Computed values

Calculations on nitrogen at the asymmetric (10 -6 -4 1)/(8 -6 -2 -9) grain boundary with 70° misorientation in hexagonal close-packed ruthenium (lowest-lying configuration found, 7.94 solute atoms nm⁻²) with RPBE (remark: not checked against measurements; the solute changed the boundary's structure; a lower structure may exist) yield an average segregation energy per solute atom (reference: most stable site in bulk Ru, negative if bound) of -1.69 eV.